First-principles data

C₁₂H₁₄N₂O₂S₄ (P2₁/c)
functional: r2SCAN+D3(BJ)
enthalpy of formation: -0.21 eV/atom

AlIn₂Sb₃ (Imm2)
functional: PBEsol
density of electronic states g(E) within roughly 0.4 eV on either side of the Fermi level: 0.349 states/eV per atom

21H-SiC (P3m1), +2% biaxial strain in the (0001) plane
functional: r²SCAN
average electron effective mass: 0.45 m_e
measured: unstrained SiC (α, wurtzite, P63mc): electron mass = 0.6 m_e

Cs4RbCuSb2 (R-3m), -1% uniaxial strain along [1-100]
functional: PBEsol
V/N: 42.1 Å³ per atom

double perovskite LiLa₂TaO₆, at 12 GPa
functional: r2SCAN+D3(BJ)-ATM
average electron effective mass: 1.70 m_e

BaSn₅ (P6/mmm)
functional: MACE-MPA-0 (machine-learned potential)
remark: without LO-TO splitting
highest optical phonon frequency at Γ: 125 cm⁻¹

VCu₅ (Cmmm)
functional: PET-OMat-S (machine-learned potential)
VRH shear modulus G: 43.91 GPa
Young's modulus E in the Hill approximation: 118.8 GPa
Poisson's ratio (Voigt–Reuss–Hill average): 0.352
isotropic aggregate VP: 4.823 km/s
polycrystalline transverse sound velocity: 2.302 km/s
ΘD (elastic): 333.8 K

Ti₂Hf₂O₇ (C2/m)
functional: LAK
maximum spin magnetic moment on a single atom: 0.918 μB

AgGaOS (P2₁/c)
functional: GW (G0W0 from r2SCAN)
calculated direct band gap: 2.059 eV
50th-percentile optical transition energy: 7.083 eV

K₅PtAgO₂ (P4/mmm)
functional: LDA
remark: doubtful: the gap is so narrow that the bands may be crossed or inverted
calculated band gap: 0.13 eV

TiVO4 (Pmc21), -0.75% biaxial strain in the (001) plane
functional: PBEsol
density of electronic states g(E) within roughly 0.4 eV on either side of the Fermi level: 0.235 states/eV per atom
spin polarisation in the vicinity of the Fermi level: 72.78 %
maximum spin magnetic moment on a single atom: 0.964 μB
E(ε) − E(0): 1.036 meV/atom
avg. in-plane stress (+ = tension): -1.099 GPa

AlBNSb (P3m1), at 2 GPa
functional: r2SCAN+rVV10
unit-cell parameter a: 3.222 Å
c-axis lattice parameter: 19.33 Å
density: 4.975 g/cm³
average distance from each atom to its closest neighbor: 1.979 Å
smallest first-neighbour distance of boron: 1.462 Å
maximum first-shell bond length around boron: 2.172 Å

cadmium(II) oxide (R3m)
functional: AK13
lowest photon energy hν with α ≥ 10 μm⁻¹: 2.460 eV
589 nm reflectivity: 12.39 %
RI at 589 nm: 1.990
k (589 nm): 0.381
RI at 193 nm: 1.607
k (193 nm): 0.577
measured: CdO (phase not stated): refractive index = 2.49 (lithium light)

Pd₃Co (P6₃/mmc), +1.5% biaxial strain in the (0001) plane
functional: LDA
net spin moment: 0.78 Bohr magnetons per atom
measured: unstrained Pd3Co (phase not stated): saturation moment per atom = 0.85 μB (extrapolated to 0 K and infinite field, magnetic induction)

Zn₂HgS₃ (P1)
functional: PET-OMat-S (machine-learned potential)
V/N: 20.3 Å³ per atom

ordered Ti₀.₅Zr₀.₅O₂ (C2/m), +3% uniaxial strain along [001], other dimensions held
functional: r²SCAN
remark: doubtful
average electron effective mass: 3.02 m_e